{"formula": "AlFe2Mn", "sg": "I4/mmm, #139", "case": "Cd-for-Al substitution, substituted fraction x = 1/8", "xc": "DFT-LDA", "remark": "doubtful: the moment doesn't fit the electron count, so bands are partly filled on this k-mesh", "computed gap between the highest occupied and lowest unoccupied levels [eV]": 0.000}
{"formula": "MnLi2F5", "sg": "P-1, #2", "case": "O-for-F substitution (next to 2 Li and 2 Mn), substituted fraction x = 1/20", "xc": "GGA-PBEsol", "total spin moment m_s of the cell [μ_B]": 1, "largest atomic spin magnetic moment [μ_B]": 3.312}
{"formula": "Ir3Si", "sg": "I4/mcm, #140", "case": "(101) slab, slab thickness = 6.6 Å", "xc": "r2SCAN+SOC", "density of states within about 0.2 eV of the Fermi energy [states/eV per atom]": 0.777}
{"formula": "MoTi4Si3", "sg": "Cmmm, #65", "case": "neutral Si antisite on the Mo site, 32-atom supercell", "xc": "r2SCAN+D3(BJ)", "density of states within about 0.4 eV of the Fermi energy [states/eV per atom]": 0.693}
{"formula": "Hf3N", "sg": "P6322, #182", "case": "(11-20) slab, slab thickness = 13.8 Å", "xc": "GGA-PBEsol", "γ_surf [J/m²]": 2.78}
{"formula": "Al3Co3NbTa", "sg": "P4mm, #99", "xc": "GGA-PBEsol", "density of states within about 0.4 eV of the Fermi energy [states/eV per atom]": 0.827}
{"formula": "LiP", "sg": "P21/c", "xc": "r²SCAN", "shortest interatomic contact [Å]": 2.207}
{"formula": "HgAsP", "sg": "P3m1, #156", "case": "(11-20) slab, slab thickness = 7.0 Å", "xc": "HSE", "remark": "doubtful: this k-mesh is coarse for a metal", "valence band maximum below the vacuum level [eV]": 4.95}
{"formula": "layered lithium niobite", "case": "Se-for-O substitution, Se doping level: 2.78%", "xc": "HSE", "unit cell dimension a [Å]": 2.909, "lattice parameter c [Å]": 10.53, "average distance from the dopant site to its 6 nearest neighbors [Å]": 2.377, "volume change per atom [%]": 2.430}
{"formula": "AgAuTa", "case": "thin film exposing the (110) face, t ≈ 8 Å, outermost Ag atoms replaced with Cd", "xc": "HSE", "density of states within about 0.2 eV of the Fermi energy [states/eV per atom]": 0.387}
{"formula": "VKS2O8", "sg": "R-3, #148", "case": "neutral S self-interstitial, 36-atom supercell", "xc": "r²SCAN", "maximum host-atom displacement [Å]": 1.271}
{"formula": "Co8WTa3", "sg": "P3m1, #156", "xc": "HSE", "density of states within about 0.4 eV of the Fermi energy [states/eV per atom]": 0.693}
{"formula": "NiCaGe", "sg": "P4/nmm, #129", "case": "(100) slab, slab thickness = 6.2 Å", "xc": "HISS", "density of states within about 0.2 eV of the Fermi energy [states/eV per atom]": 0.358}
{"formula": "SrLaIr2Ga2", "sg": "P-3m1", "xc": "SevenNet-0 (machine-learned potential)", "B_0 [GPa]": 76}
{"formula": "ferruccite (NaBF4)", "sg": "Cmcm", "case": "(100) surface, 3.4 Å film", "xc": "optB88-vdW", "valence band maximum below the vacuum level [eV]": 9.44}
{"formula": "AuSr2N", "sg": "R-3m, #166", "case": "(11-20) slab, slab thickness = 7.6 Å", "xc": "HISS", "computed minimum direct band gap [eV]": 1.248}